Computed values

Within r²SCAN+rVV10, the reaction [C6H5S]* + Ru(EtCp)2 → EtCp* + [C6H5S]Ru(EtCp)* (Ru(EtCp)2 = bis(ethylcyclopentadienyl)ruthenium) at a full inhibitor layer of benzenethiol (bound by PhSH → C6H5S* + ½ H2; 1.9 per nm²) on bare Ru(0001) (1.57 nm² cell) (remark: not checked against measurements; from a constrained structure, not a true saddle) is found to have a TS energy relative to separated reactants of 3.01 eV and an activation barrier from the adsorbed state of 3.81 eV.
Within transition-state theory on rev-vdW-DF2//r²SCAN+rVV10, the reaction RuO4 → RuO3* + O* at a full inhibitor layer of butyltrihydroxysilane (bound by Si(nBu)(OH)3 → SiC4H11O3* + ½ H2; 5.4 per nm²), less one molecule per cell, on bare Cu(111) (1.48 nm² cell, gas at 10 Pa) (remark: not checked against measurements; from a constrained structure, not a true saddle; the inhibitors move aside, over an unknown barrier; the rate leaves out the wait in a deeper state, so may be far too fast; the reference layer relaxed to a lower form; the top may be a constrained point on the way into the layer; with estimated vibrations) is found to have a log10 of the rate constant from the adsorbed state in s⁻¹ at 250 °C of 3.7.